Calculated properties

* rhombohedral ordered HgSe0.2Te0.8 (R3m): r2SCAN+D3(BJ)-ATM average volume per atom 33.8 A^3/atom